First-principles data

- foordite SnNb2O6, -1.2% uniaxial strain along [100]: DFT (r2SCAN) reciprocal of the direction-averaged inverse hole effective mass 0.924 m_e, E_strain 0.986 meV per atom, uniaxial stress (tension positive) -1.750 GPa
- AuNiS2 (C2/c): RPA@r2SCAN formation energy -0.3 eV per atom
- RbNiO6I (P312, No. 149): PBEsol+U isotropic shear modulus μ (Hill approximation) 29.54 GPa, Young's modulus (Voigt–Reuss–Hill average) 75.91 GPa, C11 166.2 GPa, C12 63.94 GPa, C13 21.25 GPa
- Mg3Sc2O6 (R3m, No. 160): hybrid DFT (HSE06) calculated E_gap 4.2 eV